formula & symmetry & functional & result & experimental value \\
\hline
tetragonal In3 Sr5 & I4/mcm & DFT-r2SCAN & density ρ 4.08 g/cm3; energy of cohesion 2.47 eV/atom; density of states at the Fermi energy 0.72 per eV per atom & - \\
tetragonal Fe1 K1 O2 & I-4 & r2SCAN+U & density ρ 3.46 g/cm3; formation energy with respect to competing phases 139 meV per atom & - \\
monoclinic Na3 Ni3 O8 Sn1 & C2/m & r2SCAN+U & density ρ 4.92 g/cm3; formation energy with respect to competing phases 75 meV per atom & - \\
orthorhombic Cu1 O2 Sr1 & Cmcm & r2SCAN+rVV10 & density ρ 5.41 g/cm3; formation energy with respect to competing phases -3 meV per atom; energy of cohesion 4.93 eV/atom & density 5.32 g/cm³ (single crystal, X-ray density) \\
VPdIn & P63/mmc & DFT-PBE & density ρ 8.76 g/cm3; formation energy with respect to competing phases 193 meV per atom; energy of cohesion 3.94 eV/atom; density of states at the Fermi energy 0.97 per eV per atom & - \\
trigonal Cl6 Mo1 Na1 V1 & P312 & r2SCAN+U+rVV10 & density ρ 2.86 g/cm3 & - \\
cubic Br1 I1 Tl2 & Fm-3m & r2SCAN+rVV10 & density ρ 7.57 g/cm3; formation energy with respect to competing phases 16 meV per atom; energy of cohesion 2.73 eV/atom & - \\
monoclinic Hf5 S12 Sn2 & P2/m & DFT-PBE & density ρ 3.86 g/cm3; formation energy with respect to competing phases 21 meV per atom; energy of cohesion 5.28 eV/atom & - \\
YBe2F7 & Cmmm & DFT-PBE & density ρ 1.86 g/cm3; formation energy with respect to competing phases 16 meV per atom; energy of cohesion 5.56 eV/atom & - \\
Tl2AgBSe4 & P-1 & r2SCAN+rVV10 & density ρ 6.89 g/cm3; formation energy with respect to competing phases 48 meV per atom; energy of cohesion 3.37 eV/atom & - \\
rhombohedral Pb1 Te2 Tl2 & R3m & r2SCAN+rVV10 & density ρ 8.25 g/cm3; formation energy with respect to competing phases 78 meV per atom; energy of cohesion 2.90 eV/atom & - \\
orthorhombic Cr3 Ge1 N1 & Pmc2₁ & DFT-r2SCAN & density ρ 6.46 g/cm3; formation energy with respect to competing phases 57 meV per atom; energy of cohesion 4.11 eV/atom; density of states at the Fermi energy 0.63 per eV per atom & - \\
tetragonal Na4 O4 Sn1 & I-4 & r2SCAN+rVV10 & density ρ 2.71 g/cm3; formation energy with respect to competing phases 169 meV per atom; energy of cohesion 3.77 eV/atom & - \\
NaBeP & Pnma & r2SCAN+rVV10 & density ρ 2.39 g/cm3; formation energy with respect to competing phases 122 meV per atom; energy of cohesion 3.32 eV/atom & - \\
orthorhombic Co1 Fe1 Mn1 & Pnma & DFT-r2SCAN & density ρ 7.69 g/cm3; energy of cohesion 4.27 eV/atom; density of states at the Fermi energy 0.59 per eV per atom & - \\
tetragonal Al4 Ni15 Sn1 & P4/mmm & DFT-r2SCAN & density ρ 8.14 g/cm3; formation energy with respect to competing phases 8 meV per atom; energy of cohesion 4.73 eV/atom; density of states at the Fermi energy 0.55 per eV per atom & - \\